First-principles data

According to r2SCAN+rVV10, ordered Ge0.5Si0.5F3 (Fmmm) has a hole effective mass along a of 0.56 mₑ and a b-axis hole mass m_h,b of 25 mₑ.